Calculated properties

formula & space group & system & functional & remark & result \\
\hline
3C-gallium phosphide & - & gallium-site platinum, charge -2, spin 1/2, about Cs symmetry, nucleus: P with 3 Ga at 2.31 to 2.32 Å and 1 Pt at 2.33 Å, 2.33 Å from the atom with the most spin & r2SCAN on HSE06 geometries & - & net spin on the atom (in its Voronoi cell) 0.022 electrons \\
beta-silicon nitride & - & silicon-site germanium neighboring silicon-site magnesium, charge -1, spin 1/2, about Cs symmetry, nucleus: Si with 4 N at 1.73 to 1.74 Å, 3.31 Å from the atom with the most spin, mean of 2 alike & r2SCAN on HSE06 geometries & - & net spin on the atom (in its Voronoi cell) 0.000 electrons \\
hafnium oxide & #29 & hafnium-site zirconium neighboring a missing oxygen atom, charge -1, spin 1/2, on the O site with 4 Hf at a mean 2.18 Å, about C1 symmetry, nucleus: Hf with 6 O at 2.08 to 2.20 Å, 3.33 Å from the atom with the most spin & PBEsol on HSE06 geometries & the electron may be partly the host's own & net spin on the atom (in its Voronoi cell) 0.117 electrons \\
ZrSiO4 & I41/amd & P on Si's site, charge 0, spin 1/2, about Cs symmetry, nucleus: O with 1 Si at 1.61 Å and 2 Zr at 2.19 Å, 2.19 Å from the atom with the most spin & r2SCAN on HSE06 geometries & this charge is never the stable one & net spin on the atom (in its Voronoi cell) 0.030 electrons \\
4H-silicon carbide & #186 & silicon-site platinum, 4H polytype, charge -1, spin 3/2, on the hexagonal site of Si, about C3v symmetry, nucleus: Si with 4 C at 1.84 to 1.90 Å, 3.09 Å from the atom with the most spin, mean of 6 alike & r2SCAN on HSE06 geometries & - & net spin on the atom (in its Voronoi cell) 0.030 electrons \\
silicon-I & - & substitutional sulfur, charge +1, spin 1/2, about Td symmetry, nucleus: Si with 4 Si at 2.35 to 2.36 Å, 3.86 Å from the atom with the most spin, mean of 12 alike & HSE06 & - & net spin on the atom (in its Voronoi cell) 0.005 electrons; net p spin on the atom (in its PAW sphere) 0.001 electrons \\
zinc blende Si0.5Ge0.5 & - & silicon-site manganese, an ordered alloy, charge +1, spin 1, about Td symmetry, nucleus: Mn with 4 Ge at 2.51 Å, part of the defect and with the most spin & DD-PBE0 on HSE06 geometries & may be spin-contaminated & net spin on the atom (in its Voronoi cell) 3.815 electrons \\
monoclinic ZrO2 & P21/c & Y on Zr's site next to interstitial H, charge -1, spin 1/2, about C1 symmetry, nucleus: Zr with 7 O at 2.05 to 2.29 Å, 5.7 Å from the atom with the most spin & DD-PBE0 on HSE06 geometries & this charge is never the stable one & net spin on the atom (in its Voronoi cell) 0.007 electrons \\